WO2 in Fm-3m; DFT-HSE06 (remark: without LO-TO splitting); highest zone-center phonon: 524 cm⁻¹
TeSeO6 in R-3, -1.2% uniaxial strain along [0001]; AM05; mean electronic relative permittivity: 5.939; long-wavelength refractive index (mean over directions): 2.437
Hf2InC MAX phase, at 16 GPa; DFT (LDA); volume: 15 Å³ per atom
Cd2Al2O5 in R3m; DFT-PBEsol; electron effective mass: 0.21 electron masses
ordered Zr0.5Ti0.5Se2 in P2/m, -3% uniaxial strain along [010], other dimensions held; DFT (LDA); theoretical band gap: 0.0 eV
Rb2PdF3Cl in Amm2; ωB97X; theoretical smallest direct gap: 9.017 eV
ordered Hg0.25Zn0.75S0.5Se0.5 in Pm; Stillinger-Weber (force field); lowest optical phonon at the zone centre (negative if imaginary): 64.51 cm⁻¹
Sr5MgO6 in C2/m, +3% biaxial strain in the (100) plane; DFT (LDA); volume: 16 Å³ per atom
Sc3Ru2Pt in P4/mmm; SevenNet-0 (machine-learned potential); formation energy: -0.9 eV per atom
Na2MgGeSe4 in I-4, at 1 GPa; PET-OMAD-S (machine-learned potential) (remark: doubtful: it relaxed to a cell whose proportions differ from the given one's by over 8%); lowest optical phonon at the zone centre (negative if imaginary): 30.83 cm⁻¹
Mg2Cd4TeSSe4 in C2/m; DFT (LDA) (remark: doubtful: it includes the strain energy of another functional's geometry); energy of mixing from MgCd2SSe2 and MgCd2TeSe2 in the Immm structure: 2.667 meV/atom
Sc2BiS in C2/m; AM05; density of states within about 0.4 eV of the Fermi level: 0.646 states/eV per atom
hexagonal ZrO; SevenNet-0 (machine-learned potential) (remark: without LO-TO splitting); highest zone-center phonon: 521 cm⁻¹
SrPbTi2O6 in Pmm2; N12 (remark: doubtful); electron effective mass: 0.75 electron masses
LiFeO6Cl in P312; DFT-r2SCAN (remark: without LO-TO splitting); highest zone-center phonon: 811 cm⁻¹
ordered PbSi0.25Ge0.75 in P3m1, on the lattice of Sn4SiGe3; DFT-PBEsol; density of states within about 0.2 eV of the Fermi level: 0.146 states/eV per atom
ScInAlN3 in P3m1, -1.5% uniaxial strain along [1-100]; DFT-r2SCAN; volume: 11 Å³ per atom
TiMoGe in Pmmn; PET-OMAD-S (machine-learned potential); lowest optical phonon at the zone centre (negative if imaginary): 108.7 cm⁻¹
CuBiSe2 in R3m; optB88-vdW (remark: without LO-TO splitting); highest zone-center phonon: 197 cm⁻¹
Y3Sc2AlN6 in P4/mmm; DFT-r2SCAN; formation energy: -1.7 eV per atom
YCuBC in P4/nmm; r2SCAN+SOC; volume: 13 Å³ per atom
LaLuPS in R3m; PET-OMAD-S (machine-learned potential); formation energy: -1.7 eV per atom
ordered GdCuGe0.5Sn0.5 in P-6m2; DFT-PBEsol; lowest optical phonon at the zone centre (negative if imaginary): -76.67 cm⁻¹
InTaTe4 in P2/c; AM05; volume: 30 Å³ per atom